Computed values

HSE06 on r2SCAN geometries run on amorphous multicomponent oxide with In, Ga and Zn cations in a mole ratio of 4:2:3, In atom (bonded to 6 O; 3.13 Å from the defect) at interstitial H (charge -1; as a hydroxyl; nearest metals Zn at 2.3 Å, Zn at 2.3 Å, Zn at 2.5 Å, In at 2.7 Å and In at 3.1 Å) (remark: such values missed their lab check, which had only other elements; a learned potential made the glass; it may ionize in a larger cell; metals trap two of the electrons, and in HSE06 such forms are almost never as stable as charge +1) finished: quadrupole coupling constant C_Q of ¹¹⁵In = 224 MHz
LAK on r2SCAN geometries run on indium zinc oxide (amorphous, 2 In per 1 Zn), In atom (bonded to 5 O; to 6 O without the defect; 3.25 Å from the defect) at an O vacancy holding one H (charge -1; as H on metal; the missing O was bonded to 3 In; nearest metals In at 2.0 Å, In at 2.0 Å, In at 2.2 Å, In at 3.3 Å and In at 3.8 Å) (remark: such values missed their lab check, which had only other elements; a learned potential made the glass; the structure isn't a minimum in HSE06; it may ionize in a larger cell; metals trap two of the electrons, and in HSE06 such forms are almost never as stable as charge +1; includes a lasting rearrangement of the glass) finished: quadrupole coupling constant C_Q of ¹¹⁵In = -289 MHz
LAK on r2SCAN geometries run on amorphous InGaZnO4 cooled from the melt at 270 K/ps, In atom (bonded to 5 O; 3.21 Å from the defect) at interstitial H (charge +1; as a hydroxyl; nearest metals Zn at 2.3 Å, Zn at 2.4 Å, Ga at 2.5 Å, Ga at 2.8 Å and In at 3.2 Å) (remark: such values missed their lab check, which had only other elements; a learned potential made the glass) finished: quadrupole coupling constant C_Q of ¹¹⁵In = 360 MHz
LAK on r2SCAN geometries run on amorphous In-Ga-Zn oxide (In:Ga:Zn = 5:1:6), In atom (bonded to 5 O; 3.52 Å from the defect) at an O vacancy holding one H (charge -1; as H on metal; the missing O was bonded to 1 In, 1 Ga and 1 Zn; nearest metals Ga at 1.6 Å, In at 2.2 Å, Zn at 2.9 Å, In at 3.3 Å and In at 3.5 Å) (remark: such values missed their lab check, which had only other elements; a learned potential made the glass; it may ionize in a larger cell; metals trap two of the electrons, and in HSE06 such forms are almost never as stable as charge +1) finished: quadrupole coupling constant C_Q of ¹¹⁵In = -215 MHz
r²SCAN run on amorphous multicomponent oxide with In, Ga and Zn cations in a mole ratio of 2:2:1, In atom (bonded to 5 O; to 6 O without the defect; 3.27 Å from the defect) at interstitial H (charge +1; as a hydroxyl; nearest metals In at 2.5 Å, In at 2.7 Å, In at 2.7 Å, In at 2.7 Å and Zn at 2.7 Å) (remark: such values missed their lab check, which had only other elements; a learned potential made the glass; includes a lasting rearrangement of the glass) finished: quadrupole coupling constant C_Q of ¹¹⁵In = -322 MHz, electric field gradient asymmetry parameter = 0.18
LAK on r2SCAN geometries run on indium gallium oxide (amorphous, 1 In per 5 Ga), In atom (bonded to 6 O at 2.09 to 2.39 Å), quenched structure 2, no defects (remark: such values missed their lab check, which had only other elements; a learned potential made the glass) finished: quadrupole coupling constant C_Q of ¹¹⁵In = 240 MHz
LAK on r2SCAN geometries run on amorphous multicomponent oxide with In, Ga and Zn cations in a mole ratio of 10:1:1, In atom (bonded to 5 O; 2.70 Å from the defect) at an O vacancy (charge 0; the missing O was bonded to 4 In; nearest metals In at 1.7 Å, In at 2.3 Å, In at 2.6 Å, In at 2.7 Å and Ga at 3.4 Å) (remark: such values missed their lab check, which had only other elements; a learned potential made the glass; it may ionize in a larger cell) finished: quadrupole coupling constant C_Q of ¹¹⁵In = 360 MHz
HSE06 on r2SCAN geometries run on amorphous multicomponent oxide with In, Ga and Zn cations in a mole ratio of 3:1:1, In atom (bonded to 6 O at 2.07 to 2.29 Å), quenched structure 1, no defects (remark: such values missed their lab check, which had only other elements; a learned potential made the glass) finished: quadrupole coupling constant C_Q of ¹¹⁵In = 146 MHz
HSE06 on r2SCAN geometries run on amorphous multicomponent oxide with In, Ga and Zn cations in a mole ratio of 3:1:2, In atom (neighbours O at 2.12, 2.23, 2.25, 2.25 and 2.32 Å; H at 1.78 Å; nearest metal Zn at 3.06 Å; 1.78 Å from the defect) at interstitial H (charge -1; as H on metal; nearest metals In at 1.8 Å, In at 2.0 Å, In at 2.8 Å, In at 3.0 Å and In at 3.4 Å) (remark: such values missed their lab check, which had only other elements; a learned potential made the glass; usually not the lowest form at this charge; includes a lasting rearrangement of the glass) finished: quadrupole coupling constant C_Q of ¹¹⁵In = -290 MHz, electric field gradient asymmetry parameter = 0.43
HSE06 on r2SCAN geometries run on amorphous In2O3, In atom (neighbours O at 2.11, 2.21, 2.22, 2.23, 2.45 and 2.51 Å; H at 1.92 Å; nearest metal In at 3.33 Å; 1.92 Å from the defect) at an O vacancy holding one H (charge -1; as H on metal; the missing O was bonded to 3 In; nearest metals In at 1.8 Å, In at 1.9 Å, In at 2.2 Å, In at 3.5 Å and In at 3.5 Å) (remark: such values missed their lab check, which had only other elements; a learned potential made the glass; it may ionize in a larger cell; metals trap two of the electrons, and in HSE06 such forms are almost never as stable as charge +1) finished: quadrupole coupling constant C_Q of ¹¹⁵In = 221 MHz, electric field gradient asymmetry parameter = 0.46
HSE06 on r2SCAN geometries run on amorphous multicomponent oxide with In, Ga and Zn cations in a mole ratio of 1:1:2, In atom (bonded to 5 O; to 6 O without the defect; 2.45 Å from the defect) at an O vacancy (charge 0; the missing O was bonded to 1 In, 1 Ga and 2 Zn; nearest metals Zn at 1.8 Å, Ga at 2.1 Å, In at 2.5 Å, Zn at 2.6 Å and Zn at 2.9 Å) (remark: such values missed their lab check, which had only other elements; a learned potential made the glass) finished: quadrupole coupling constant C_Q of ¹¹⁵In = 251 MHz
r2SCAN with semicore states run on amorphous multicomponent oxide with In, Ga and Zn cations in a mole ratio of 4:1:1, In atom (bonded to 5 O at 2.01 to 2.24 Å), quenched structure 3, no defects (remark: such values missed their lab check, which had only other elements; a learned potential made the glass) finished: quadrupole coupling constant C_Q of ¹¹⁵In = -420 MHz
LAK on r2SCAN geometries run on indium zinc oxide (amorphous, 5 In per 1 Zn), In atom (bonded to 6 O; 2.97 Å from the defect) at an O vacancy holding one H (charge +1; as H on metal; the missing O was bonded to 3 In; nearest metals In at 2.1 Å, In at 2.3 Å, In at 2.5 Å, In at 3.1 Å and In at 3.2 Å) (remark: such values missed their lab check, which had only other elements; a learned potential made the glass) finished: quadrupole coupling constant C_Q of ¹¹⁵In = 199 MHz
HSE06 on r2SCAN geometries run on amorphous multicomponent oxide with In, Ga and Zn cations in a mole ratio of 2:1:2, In atom (bonded to 5 O; to 6 O without the defect; 2.45 Å from the defect) at an O vacancy (charge 0; the missing O was bonded to 2 In and 2 Zn; nearest metals Zn at 1.8 Å, In at 1.9 Å, Zn at 2.2 Å, In at 2.5 Å and In at 2.9 Å) (remark: such values missed their lab check, which had only other elements; a learned potential made the glass; it may ionize in a larger cell) finished: quadrupole coupling constant C_Q of ¹¹⁵In = 287 MHz
r²SCAN run on amorphous In-Zn oxide (In:Zn = 1:3), In atom (bonded to 5 O; 2.59 Å from the defect) at interstitial H (charge +1; as a hydroxyl; nearest metals Zn at 2.1 Å, Zn at 2.4 Å, In at 2.6 Å, In at 2.7 Å and Zn at 2.7 Å) (remark: such values missed their lab check, which had only other elements; a learned potential made the glass; includes a lasting rearrangement of the glass) finished: quadrupole coupling constant C_Q of ¹¹⁵In = -181 MHz, electric field gradient asymmetry parameter = 0.41
HSE06 on r2SCAN geometries run on amorphous In-Ga oxide (In:Ga = 3:1), In atom (bonded to 6 O at 2.12 to 2.31 Å), defect-free, quenched sample 1 (remark: such values missed their lab check, which had only other elements; a learned potential made the glass) finished: quadrupole coupling constant C_Q of ¹¹⁵In = -104 MHz